| formula | system | functional | remark | lowest unoccupied level of the slab (after the step, with any gaseous product gone, relative to vacuum) [eV] |
|---|---|---|---|---|
| (111) surface of silicon with every outermost atom terminated by a single hydrogen atom | etch step (*Si)GeF3 → *SiF + GeF2(g) (GeF2 leaving), in-plane cell area of 1.15 nm² | r²SCAN+rVV10 | its k-points omit Γ, so the gap may be too wide | -3.83 |
| amorphous SiO2 with 4.1 F per nm² | etch step (*O)SiF3 + ClF3(g) → *OClF2 + SiF4(g) (ClF3 breaking the last Si-O back bond; once the site has reacted with 2 HF), at the Si that starts bonded to F at 1.56, F at 1.57, F at 1.57 and O at 1.60 Å, whose 1.60 Å bond breaks, 1.45 nm² cell | r²SCAN+rVV10 | one edge is a state of the slab's back; one patch of a glass that a learned potential made; one site of one small amorphous model; the surface is metastable, as it has a lower form | -4.89 |
| (110) surface of germanium with every outermost atom terminated by a single hydrogen atom | etch step (*Ge)(*GeH)2Ge• + CH3Cl(g) → (*Ge)(*GeH)2GeCl + CH3(g) (the dangling bond taking Cl from CH3Cl), in-plane cell area of 1.36 nm² | r²SCAN+rVV10 | its k-points omit Γ, so the gap may be too wide | -3.07 |